Within r²SCAN, alpha-neodymium(III) sulfide (at 300 K) is found to have a lattice thermal conductivity within one 100 nm grain (a) of 1.7 W/(m K), a lattice thermal conductivity within one 100 nm grain (b) of 2.9 W/(m K) and a lattice thermal conductivity within one 100 nm grain (c) of 1.4 W/(m K).

Within r²SCAN, HgCdO2 (C2/m) (at 600 K) is found to have a cubic forces at classical thermal displacements percent of harmonic of 27, a four phonon percent of heat carrying phonons scattering of 14 and a tunnelling percent of conductivity of 4.

Within r²SCAN, RbEuO2 (R-3m) is found to have a magnetic moment of 1.5 μB/atom.

Within r²SCAN, Ca4GeP4 (P4_2/nmc) (at 600 K) is found to have a median free path (heat carriers) of 24 nm, a median speed (heat carriers) of 3.2 km/s and a median lifetime (heat carriers) of 6.7 ps.